DFT results

Calculations on a surface Hf atom (bonded to 4 O and 2 F, and to O of the adsorbate; 1.1 Å below the adsorbate-free surface's top heavy atom) beside intact adsorbed N2O on fluorinated (001) surface of monoclinic HfO2 with a bridging F coverage of 7.6 nm⁻² (areal coverage of 0.95 per square nanometer) with HSE06 ΔSCF on r²SCAN+rVV10 geometries (remark: its lab check passed, but had no case like this; one of several forms of this termination; the surface is metastable, as it has a lower form; its calibration, in a metal, may not carry over; less sure for a transition metal in a compound) yield a Hf 4f7/2 core ionization energy (relative to the vacuum level of the surface with no adsorbate, calibrated using one experimental peak) of 22.79 eV.

With PBEsol ΔSCF on r²SCAN+rVV10 geometries, we obtain for a Hf atom (bonded to 4 N, and to 2 O of the surface) of intact adsorbed Hf(NEtMe)4 on hydroxylated m-ZrO2(-111) slab with 4.5 bridge-bonded OH per nm² of surface (areal coverage of 0.75 per square nanometer) (remark: its lab check passed, but had no case like this; its calibration, in a metal, may not carry over; at best metastable, as a reacted form is lower; a bond of the surface opens; less sure for a transition metal in a compound) a Hf 4f7/2 core ionization energy (relative to the vacuum level of the surface with no adsorbate, calibrated using one experimental peak) of 19.95 eV.

Calculations on a Hf atom (in C4H13HfO4; bonded to 4 O, and to 2 O of the surface) of reacted Hf(OMe)4 (turned into C4H13HfO4 (with H from the slab, on O)) on amorphous SiO2 surface with OSiMe3 and OH densities of 2.1 and 2.1 nm⁻², respectively (areal coverage of 0.69 per square nanometer) with HSE06 ΔSCF on r²SCAN+rVV10 geometries (remark: its lab check passed, but had no case like this; one small patch, and a learned potential made the glass; the surface is metastable, as it has a lower form; its calibration, in a metal, may not carry over; other products may be lower; less sure for a transition metal in a compound) yield a Hf 4f7/2 core ionization energy (relative to the vacuum level of the surface with no adsorbate, calibrated using one experimental peak) of 20.80 eV.

Calculations on a Hf atom (in Cl3Hf; bonded to 3 Cl, and to 3 O of the surface) of reacted HfCl4 (split into Cl3Hf (on In and O) and Cl (on In)) on bare (111) surface of cubic bixbyite In2O3 (areal coverage of 0.56 per square nanometer) with HSE06 ΔSCF on r²SCAN+rVV10 geometries (remark: its lab check passed, but had no case like this; its calibration, in a metal, may not carry over; other products may be lower; less sure for a transition metal in a compound) yield a Hf 4f7/2 core ionization energy (relative to the vacuum level of the surface with no adsorbate, calibrated using one experimental peak) of 22.14 eV.

With PBEsol ΔSCF on r²SCAN+rVV10 geometries, we obtain for a Hf atom (bonded to 4 Cl, and to 2 N of the surface) of intact adsorbed HfCl4 on a-Si2N2O terminated by NH2 (1.7 nm⁻²), OH (3.4 nm⁻²) and NH (3.4 nm⁻²) (areal coverage of 0.85 per square nanometer) (remark: its lab check passed, but had no case like this; one small patch, and a learned potential made the glass; the surface is metastable, as it has a lower form; its calibration, in a metal, may not carry over; less sure for a transition metal in a compound) a Hf 4f7/2 core ionization energy (relative to the vacuum level of the surface with no adsorbate, calibrated using one experimental peak) of 21.80 eV.

With PBEsol ΔSCF on r²SCAN+rVV10 geometries, we obtain for a Hf atom (bonded to 4 O, and to Ru of the surface) of intact adsorbed Hf(OiPr)4 on bare Ru(0001) (coverage 0.63 per nm²) (remark: its lab check passed, but had no case like this; its calibration, in a metal, may not carry over; less sure for a transition metal in a compound) a binding energy of the Hf 4f7/2 photoemission line (zero at the Fermi level, calibrated using one measured line) of 14.90 eV.

With PBEsol ΔSCF on r²SCAN+rVV10 geometries, we obtain for a Hf atom (in C8H24HfN4; bonded to 4 N, and to Cl of the surface) of reacted Hf(NMe2)4 (turned into C8H24ClHfN4 (with Cl from the slab, on Ge)) on chlorine-passivated Ge(100)-2×1 surface with a single Cl on every dimer atom (areal coverage of 0.78 per square nanometer) (remark: its lab check passed, but had no case like this; its calibration, in a metal, may not carry over; other products may be lower; less sure for a transition metal in a compound) a Hf 4f7/2 core ionization energy (relative to the vacuum level of the surface with no adsorbate, calibrated using one experimental peak) of 20.34 eV.

Calculations on a Hf atom (bonded to 4 O, and to F of the surface) of intact adsorbed Hf(OMe)4 on β-Si3N4(0001) with 6.0 F and 6.0 NH per nm² (coverage 0.67 per nm²) with PBEsol ΔSCF on r²SCAN+rVV10 geometries (remark: its lab check passed, but had no case like this; its calibration, in a metal, may not carry over; at best metastable, as a reacted form is lower; less sure for a transition metal in a compound) yield a Hf 4f7/2 core ionization energy (relative to the vacuum level of the surface with no adsorbate, calibrated using one experimental peak) of 21.05 eV.

Calculations on a Hf atom (bonded to 10 C and 2 Cl, and to 2 Co of the surface) of intact adsorbed HfCp2Cl2 on bare Co(0001) (coverage 1.19 per nm²) with r²SCAN ΔSCF on r²SCAN+rVV10 geometries (remark: its lab check passed, but had no case like this; its calibration, in a metal, may not carry over; less sure for a transition metal in a compound) yield a binding energy of the Hf 4f7/2 photoemission line (zero at the Fermi level, calibrated using one measured line) of 16.47 eV.

Calculations on a Hf atom (bonded to 4 I, and to 2 O of the surface) of intact adsorbed HfI4 on (001)-oriented anatase TiO2 after surface hydroxylation (4.7 × 10¹⁴ terminal OH groups/cm²) (areal coverage of 0.78 per square nanometer) with r²SCAN ΔSCF on r²SCAN+rVV10 geometries (remark: its lab check passed, but had no case like this; the real surface's full reconstruction is left out; its calibration, in a metal, may not carry over; less sure for a transition metal in a compound) yield a Hf 4f7/2 core ionization energy (relative to the vacuum level of the surface with no adsorbate, calibrated using one experimental peak) of 22.38 eV.